Zn3STe2 (I-4m2) was studied in Stillinger-Weber (force field), where its elastic stiffness coefficient c44 equals 32.08 GPa, its Poisson's ratio (Voigt–Reuss–Hill average) equals 0.331, its v_L (polycrystal) equals 4.689 km/s, its polycrystalline transverse sound velocity equals 2.358 km/s and its Debye characteristic temperature from elastic data equals 267.5 K.

Within PBEsol, ZrHfNb2N4 (P-6m2) is found to have an electrical resistivity at 300 K of 26.5 uOhm cm.